Formula; Symmetry; Method; Remark; Net magnetic moment [μB/atom]
Ga3O6Rh; R-3; r²SCAN; -; 0.00
ordered Sn0.75Ge0.25Se; Pmc2_1; HSEsol; -; 0.00
Mg4Zr5; P6_3/mmc; r²SCAN; -; 0.00
Al26Li12Pt9Si; P-3m1; BEEF-vdW; -; 0.00
Hf2N2Te; P4_2/nmc; r²SCAN; -; 0.00
In2P4SiZn; Pc; r²SCAN+rVV10; -; 0.00
MnTaO3; R-3; r²SCAN; -; 0.80
Er20Pt54RhRu5; I4; r²SCAN; 4f moments left out; 0.00
Nb5S12Zn; P2/c; optB88-vdW; -; 0.00
BiPbPd; P2_13; r²SCAN; -; 0.00
CoNaNdSi; P4/nmm; r²SCAN+rVV10; 4f moments left out; 0.00
CuMg2O3; Immm; r²SCAN+U+rVV10; -; 0.00